DFT results

crystal & symmetry & system & method & remark & result & experimental value \\
\hline
(001)-oriented ordered Hf0.5Ti0.5O2 surface & C2/m & 21.6 Å film & r2SCAN & - & EA 3.4 eV & - \\
LaNiSi & I41md & Si_Ni⁰ defect, 30-atom cell, from the pure elements & PET-OMat-S (machine-learned potential) & - & E_f -0.4 eV & - \\
WNbO4 & P-421m & - & PBE & - & average volume per atom 12 Å³/atom & - \\
(001)-oriented RbFeS2 surface & C2/c & 9.5 Å film & PBEsol & - & ionisation energy 4.5 eV & - \\
ordered Sc0.75Ga0.25N & Pm-3m & - & PBE & - & E_mix (ref. ScN and GaN, both Fm-3m) 55.08 meV/atom & - \\
CuAu-ordered In0.5Ga0.5Sb & P-4m2 & Sb_In⁰ defect, 32-atom cell, from the pure elements & PBE & - & E_f 1.3 eV & - \\
MnP-type NiSi & Pnma & (100) surface, 5.2 Å film & PBEsol & - & density of states N(E) averaged over approximately EF ± 0.2 eV 0.722 states/eV per atom & - \\
MgC2 & I4/mmm & - & PBE & - & lattice constant a 3.646 Å; c 5.628 Å & c = 5.03 Å (CaC2 type) \\
NbS2 & P-3m1 & sheet, 3 layers & rSCAN & - & WF 5.6 eV & - \\
(001)-oriented MnP-type PtSi surface & - & 6.0 Å film & PBEsol & - & density of states N(E) averaged over approximately EF ± 0.2 eV 0.541 states/eV per atom & - \\
(100)-oriented α-Pt2Si surface & - & 3.9 Å film & PBEsol & - & WF 5.4 eV & Pt2Si (I4/mmm): work function 5.6 eV (approximate mid-value of reported values) \\
(010)-oriented VWSi4 surface & Cmmm & 15.6 Å film & PET-OMAD-S (machine-learned potential) & - & surface energy γ 2.5 J m-2 & - \\
BeZn2S3 & P3m1 & (11-20) surface, 5.5 Å film & r2SCAN & - & EA 3.6 eV & - \\
Ni2MnAl & P4/mmm & - & PBEsol & - & magnetization M 1.0 μB per atom & - \\
Sn3SSe5 & P31m & sheet, 1 layer & r²SCAN+rVV10 & doubtful: it includes the strain energy of another functional's geometry & formation energy per atom -0.4 eV/atom & - \\
Ga2Al2GeO8 & Cm & V_O⁰ defect (site 4 of 8), 26-atom cell, from the pure elements & PBEsol & - & E_f 5.3 eV & - \\